## CeAg3As2 in P-3m1, no. 164
SevenNet-0 (machine-learned potential) results
remark: without LO-TO splitting
highest zone-center phonon: 148 cm⁻¹

## C<sub>50</sub>H<sub>60</sub>N<sub>4</sub>S<sub>2</sub> in P-1, triclinic
PET-OMat-S+D3(BJ) (machine-learned potential) results
remark: without LO-TO splitting
highest zone-center phonon: 3133 cm⁻¹

## CoPt<sub>2</sub>Al<sub>5</sub> in I4/mmm, tetragonal
EAM (force field) results
remark: without LO-TO splitting
highest zone-center phonon: 309 cm⁻¹

## ScMn<sub>2</sub>Ga<sub>4</sub> in I4/mmm, tetragonal
MACE-MPA-0 (machine-learned potential) results
remark: without LO-TO splitting
highest zone-center phonon: 277 cm⁻¹

## Ni7Pd9 in I4/mmm
DFT (PBEsol) results
remark: doubtful; without LO-TO splitting
highest zone-center phonon: 253 cm⁻¹

## Na<sub>5</sub>NpO<sub>6</sub> in C2/m, monoclinic, biaxially strained by +0.75% in the (100) plane
DFT (PBEsol) results
remark: without LO-TO splitting
highest zone-center phonon: 673 cm⁻¹

## MgAg<sub>4</sub>As<sub>2</sub> in R-3m, rhombohedral
PET-OMat-S (machine-learned potential) results
remark: without LO-TO splitting
highest zone-center phonon: 182 cm⁻¹

## CoTeBr in P21/m
rev-vdW-DF2 results
remark: without LO-TO splitting
highest zone-center phonon: 264 cm⁻¹

## C<sub>10</sub>H<sub>4</sub>Cl<sub>5</sub>NO<sub>2</sub>S in P-1, triclinic
r2SCAN+D3(BJ) results
remark: without LO-TO splitting
highest zone-center phonon: 3204 cm⁻¹

## InHfTi<sub>2</sub>N<sub>4</sub> in P2/m, monoclinic
PET-OMat-S (machine-learned potential) results
remark: without LO-TO splitting
highest zone-center phonon: 550 cm⁻¹

## Mg<sub>2</sub>Sc<sub>2</sub>Mn in I4/mmm, tetragonal
DFT (PBEsol) results
remark: without LO-TO splitting
highest zone-center phonon: 257 cm⁻¹

## Cs<sub>3</sub>RhClF<sub>5</sub> in Cm, monoclinic
PET-MAD-S 1.6 (machine-learned potential) results
remark: without LO-TO splitting
highest zone-center phonon: 486 cm⁻¹